r²SCAN gives Sc3Pt4In4 [Immm] a Drude plasma frequency of 3.75 eV, an rms band velocity at the Fermi level of 5.70 ×10⁵ m/s, a ρλ of 21.4 ×10⁻¹⁶ Ω m², a lowest plasma frequency ωp of 2.68 eV, a maximum plasma frequency of 4.78 eV and a resistivity × MFP along the best axis of 12.6 ×10⁻¹⁶ Ω m².
r²SCAN predicts that Mg2PdGa8 [P4/mmm, No. 123] has a Drude plasma frequency of 7.30 eV, an rms band velocity at the Fermi level of 10.4 ×10⁵ m/s, a ρλ of 10.1 ×10⁻¹⁶ Ω m², a lowest plasma frequency ωp of 6.54 eV, a maximum plasma frequency of 7.65 eV and a resistivity × MFP along the best axis of 9.40 ×10⁻¹⁶ Ω m².
r²SCAN predicts that Hf8CN4 [R-3m] has a Drude plasma frequency of 3.44 eV, an rms band velocity at the Fermi level of 3.77 ×10⁵ m/s, a ρλ of 16.5 ×10⁻¹⁶ Ω m², a lowest plasma frequency ωp of 3.18 eV, a maximum plasma frequency of 3.57 eV and a resistivity × MFP along the best axis of 16.0 ×10⁻¹⁶ Ω m².
r²SCAN predicts that ordered Ta0.5Nb0.5Au [Pmma, No. 51] has a Drude plasma frequency of 6.06 eV, an rms band velocity at the Fermi level of 6.12 ×10⁵ m/s, a ρλ of 9.04 ×10⁻¹⁶ Ω m², a lowest plasma frequency ωp of 4.88 eV, a maximum plasma frequency of 6.81 eV and a resistivity × MFP along the best axis of 6.87 ×10⁻¹⁶ Ω m².
r²SCAN gives Nb2Pd6Pt [C2/m, No. 12] a Drude plasma frequency of 3.16 eV, an rms band velocity at the Fermi level of 3.32 ×10⁵ m/s, a ρλ of 18.3 ×10⁻¹⁶ Ω m², a lowest plasma frequency ωp of 2.75 eV, a maximum plasma frequency of 3.37 eV and a resistivity × MFP along the best axis of 15.6 ×10⁻¹⁶ Ω m².
r²SCAN predicts that Hf2Zr2N3 [C2/m, No. 12] has a Drude plasma frequency of 4.07 eV, an rms band velocity at the Fermi level of 5.03 ×10⁵ m/s, a ρλ of 15.8 ×10⁻¹⁶ Ω m², a lowest plasma frequency ωp of 3.63 eV, a maximum plasma frequency of 4.62 eV and a resistivity × MFP along the best axis of 12.4 ×10⁻¹⁶ Ω m².
r²SCAN predicts that Chevrel LiMo6Se8 has a Drude plasma frequency of 1.39 eV, an rms band velocity at the Fermi level of 1.46 ×10⁵ m/s, a ρλ of 43.9 ×10⁻¹⁶ Ω m², a lowest plasma frequency ωp of 1.21 eV, a maximum plasma frequency of 1.47 eV and a resistivity × MFP along the best axis of 42.3 ×10⁻¹⁶ Ω m².
r²SCAN gives Pd6CuSe2 [Fmmm] a Drude plasma frequency of 3.59 eV, an rms band velocity at the Fermi level of 4.49 ×10⁵ m/s, a ρλ of 18.2 ×10⁻¹⁶ Ω m², a lowest plasma frequency ωp of 2.50 eV, a maximum plasma frequency of 4.12 eV and a resistivity × MFP along the best axis of 14.6 ×10⁻¹⁶ Ω m².
r²SCAN predicts that Ti2Ni3Rh3 [Pmmm, No. 47] has a Drude plasma frequency of 3.96 eV, an rms band velocity at the Fermi level of 4.11 ×10⁵ m/s, a ρλ of 14.0 ×10⁻¹⁶ Ω m², a lowest plasma frequency ωp of 3.25 eV, a maximum plasma frequency of 4.47 eV and a resistivity × MFP along the best axis of 11.0 ×10⁻¹⁶ Ω m².
r²SCAN predicts that Sc5RuZn4 [P4/mmm, No. 123] has a Drude plasma frequency of 4.32 eV, an rms band velocity at the Fermi level of 4.53 ×10⁵ m/s, a ρλ of 13.0 ×10⁻¹⁶ Ω m², a lowest plasma frequency ωp of 4.25 eV, a maximum plasma frequency of 4.35 eV and a resistivity × MFP along the best axis of 12.7 ×10⁻¹⁶ Ω m².
r²SCAN gives Pd2AuSn4 [R-3m] a Drude plasma frequency of 6.05 eV, an rms band velocity at the Fermi level of 9.41 ×10⁵ m/s, a ρλ of 13.4 ×10⁻¹⁶ Ω m², a lowest plasma frequency ωp of 5.05 eV, a maximum plasma frequency of 6.49 eV and a resistivity × MFP along the best axis of 11.8 ×10⁻¹⁶ Ω m².
r²SCAN gives La3Ni3In8 [C2/m] a Drude plasma frequency of 2.70 eV, an rms band velocity at the Fermi level of 3.49 ×10⁵ m/s, a ρλ of 25.9 ×10⁻¹⁶ Ω m², a lowest plasma frequency ωp of 2.06 eV, a maximum plasma frequency of 3.36 eV and a resistivity × MFP along the best axis of 17.1 ×10⁻¹⁶ Ω m².
r²SCAN gives Zr2Ge [I4/mmm, No. 139] a Drude plasma frequency of 4.18 eV, an rms band velocity at the Fermi level of 5.05 ×10⁵ m/s, a ρλ of 14.7 ×10⁻¹⁶ Ω m², a lowest plasma frequency ωp of 3.37 eV, a maximum plasma frequency of 4.53 eV and a resistivity × MFP along the best axis of 12.7 ×10⁻¹⁶ Ω m².
r²SCAN predicts that Sr2Pt4As3 [I-4m2, No. 119] has a Drude plasma frequency of 3.05 eV, an rms band velocity at the Fermi level of 3.61 ×10⁵ m/s, a ρλ of 22.9 ×10⁻¹⁶ Ω m², a lowest plasma frequency ωp of 1.66 eV, a maximum plasma frequency of 3.55 eV and a resistivity × MFP along the best axis of 17.2 ×10⁻¹⁶ Ω m².
r²SCAN predicts that Ca3Au2Al4 [C2/m, No. 12] has a Drude plasma frequency of 3.71 eV, an rms band velocity at the Fermi level of 4.98 ×10⁵ m/s, a ρλ of 19.4 ×10⁻¹⁶ Ω m², a lowest plasma frequency ωp of 2.89 eV, a maximum plasma frequency of 4.67 eV and a resistivity × MFP along the best axis of 12.9 ×10⁻¹⁶ Ω m².
r2SCAN+rVV10 gives La6P2TeSe3 [C2/m, No. 12] a Drude plasma frequency of 3.02 eV, an rms band velocity at the Fermi level of 5.01 ×10⁵ m/s, a ρλ of 28.6 ×10⁻¹⁶ Ω m², a lowest plasma frequency ωp of 2.62 eV, a maximum plasma frequency of 3.54 eV and a resistivity × MFP along the best axis of 22.0 ×10⁻¹⁶ Ω m².
r²SCAN gives La3Zn11 [Immm, No. 71] a Drude plasma frequency of 2.95 eV, an rms band velocity at the Fermi level of 3.66 ×10⁵ m/s, a ρλ of 24.6 ×10⁻¹⁶ Ω m², a lowest plasma frequency ωp of 2.34 eV, a maximum plasma frequency of 3.51 eV and a resistivity × MFP along the best axis of 18.0 ×10⁻¹⁶ Ω m².
r²SCAN predicts that Ba4SrPd2 [Ima2, No. 46] has a Drude plasma frequency of 1.44 eV, an rms band velocity at the Fermi level of 2.34 ×10⁵ m/s, a ρλ of 60.3 ×10⁻¹⁶ Ω m², a lowest plasma frequency ωp of 0.97 eV, a maximum plasma frequency of 1.88 eV and a resistivity × MFP along the best axis of 35.6 ×10⁻¹⁶ Ω m².
r²SCAN predicts that Sc2Ni5B4 [C2, No. 5] has a Drude plasma frequency of 3.13 eV, an rms band velocity at the Fermi level of 2.51 ×10⁵ m/s, a ρλ of 13.7 ×10⁻¹⁶ Ω m², a lowest plasma frequency ωp of 1.96 eV, a maximum plasma frequency of 3.98 eV and a resistivity × MFP along the best axis of 8.80 ×10⁻¹⁶ Ω m².
r²SCAN gives Ba2In4GaSn3 [P-4m2, No. 115] a Drude plasma frequency of 4.63 eV, an rms band velocity at the Fermi level of 9.60 ×10⁵ m/s, a ρλ of 23.8 ×10⁻¹⁶ Ω m², a lowest plasma frequency ωp of 1.22 eV, a maximum plasma frequency of 5.60 eV and a resistivity × MFP along the best axis of 16.6 ×10⁻¹⁶ Ω m².
r²SCAN gives YNiRh2Ga4 [R-3m, No. 166] a Drude plasma frequency of 4.59 eV, an rms band velocity at the Fermi level of 5.12 ×10⁵ m/s, a ρλ of 14.2 ×10⁻¹⁶ Ω m², a lowest plasma frequency ωp of 2.74 eV, a maximum plasma frequency of 5.27 eV and a resistivity × MFP along the best axis of 11.4 ×10⁻¹⁶ Ω m².
r²SCAN gives Sc4AgAl [C2/m, No. 12] a Drude plasma frequency of 2.84 eV, an rms band velocity at the Fermi level of 3.24 ×10⁵ m/s, a ρλ of 21.4 ×10⁻¹⁶ Ω m², a lowest plasma frequency ωp of 2.36 eV, a maximum plasma frequency of 3.40 eV and a resistivity × MFP along the best axis of 16.6 ×10⁻¹⁶ Ω m².
r²SCAN predicts that MoPt6Al [P4/mmm, No. 123] has a Drude plasma frequency of 3.33 eV, an rms band velocity at the Fermi level of 3.43 ×10⁵ m/s, a ρλ of 17.7 ×10⁻¹⁶ Ω m², a lowest plasma frequency ωp of 2.49 eV, a maximum plasma frequency of 3.67 eV and a resistivity × MFP along the best axis of 15.1 ×10⁻¹⁶ Ω m².
r²SCAN predicts that Sr2Ag2Al [Fdd2, No. 43] has a Drude plasma frequency of 3.08 eV, an rms band velocity at the Fermi level of 3.63 ×10⁵ m/s, a ρλ of 21.1 ×10⁻¹⁶ Ω m², a lowest plasma frequency ωp of 2.24 eV, a maximum plasma frequency of 4.09 eV and a resistivity × MFP along the best axis of 12.6 ×10⁻¹⁶ Ω m².